* defect chalcopyrite cadmium thioaluminate: G0W0@r2SCAN lowest direct QP gap from one-shot GW starting from r2SCAN 4.65 eV, ΔEg (direct minus fundamental, G0W0 from r²SCAN) 0.04 eV; vs expt.: band gap = 4.2 eV (tetragonal, approximate)
* yttrium hexaboride (space group Pm-3m, #221): r2SCAN, for the best-conducting or the mean polarisation lowest plasmon energy for the most conductive or the average polarisation 1.90 eV
* BiCl2F (space group P21/m, #11): r2SCAN+rVV10 (remark: without LO-TO splitting) ω_max(Γ) 318 cm-1
* BaCu2Ga (space group R-3m): r²SCAN ωp,mid/ωp,max (principal values) 1
* Li3CoF6 (space group Pna21): derived from harmonic phonons (r2SCAN+U, with PBEsol+U's Born charges) harmonic volumetric heat capacity at 298 K (r2SCAN+U) 3.43 MJ/(m³·K)
* GaAlTe2 (space group I4cm, #108): HSE06 with spin-orbit coupling Eg^dir − Eg (HSE06+SOC) 0.05 eV, HSE06 VBM valley splitting 2 meV
* TlBiSe2 (space group R-3m): r2SCAN+rVV10 magnetic moment per atom 0.0 Bohr magnetons per atom
* Ga4Al6Sn (space group I4/mmm, #139), wavelength: 633, thickness: 10: PBE, from the optical spectrum Drude plasma frequency 9.45 eV